First-principles data

We ran PBEsol on YRu2Si2 (space group I4/mmm) (at 4 GPa) and found that its density of states N(E) averaged over approximately E_F ± 0.2 eV is 0.504 states/eV per atom.
When Co3Ge2 (space group P-6m2) (+1.5% uniaxial strain along [0001]) is calculated with SCAN, the density of states N(E) averaged over approximately E_F ± 0.2 eV is 0.903 states/eV per atom, the spin polarization ratio near the Fermi energy is -61.45 % and the largest local magnetic moment (spin contribution) is 1.526 μB.
We ran PBEsol on Au₃Li (space group I4/mmm, #139) (+2.25% biaxial (001) strain at constant perpendicular cell length) and found that its density of states N(E) averaged over approximately E_F ± 0.2 eV is 0.266 states/eV per atom and its mean magnitude of the group velocity on the Fermi surface is 10.06 10⁵ m/s.
When WSi (space group P-6m2) is calculated with rSCAN, the density of states N(E) averaged over approximately E_F ± 0.2 eV is 0.302 states/eV per atom and the mean magnitude of the group velocity on the Fermi surface is 5.093 10⁵ m/s.
We ran PBE on HfN (space group Fm3̄m, #225) (in the unit cell of TiN) and found that its density of states N(E) averaged over approximately E_F ± 0.2 eV is 0.248 states/eV per atom and its mean magnitude of the group velocity on the Fermi surface is 12.58 10⁵ m/s.
When HgZn2Pb (space group F-43m) is calculated with PBEsol, the density of states N(E) averaged over approximately E_F ± 0.2 eV is 0.405 states/eV per atom and the mean magnitude of the group velocity on the Fermi surface is 11.06 10⁵ m/s.
We ran PBEsol on CeLi₂P₂ (space group P4/nmm, #129) and found that its density of states N(E) averaged over approximately E_F ± 0.2 eV is 1.413 states/eV per atom, its spin polarization ratio near the Fermi energy is 86.73 % and its largest local magnetic moment (spin contribution) is 0.805 μB.
We ran PBE+SOC on Sb₂SiZn (space group P4/mmm, #123) (in the unit cell of ZnSiBi₂) and found that its density of states N(E) averaged over approximately E_F ± 0.2 eV is 0.519 states/eV per atom.
When Al₂RhRu₃Ti₂ (space group P4/mmm, #123) (+2% biaxial (001) strain at constant perpendicular cell length) is calculated with PBE, the density of states N(E) averaged over approximately E_F ± 0.2 eV is 0.380 states/eV per atom, the strain energy E_s is 15.39 meV atom⁻¹ and the average in-plane stress (σ_xx + σ_yy)/2 (tensile > 0) is 8.949 GPa.
We ran PBEsol on rock-salt LaSe (space group Fm-3m) and found that its density of states N(E) averaged over approximately E_F ± 0.2 eV is 0.594 states/eV per atom and its mean magnitude of the group velocity on the Fermi surface is 6.878 10⁵ m/s.
When ReS₂TaTe₂ (space group P3m1, #156) is calculated with PBE, the density of states N(E) averaged over approximately E_F ± 0.2 eV is 0.845 states/eV per atom.
When Al₃NiRu₂ (space group P3̄m1, #164) is calculated with WC, the density of states N(E) averaged over approximately E_F ± 0.2 eV is 0.239 states/eV per atom.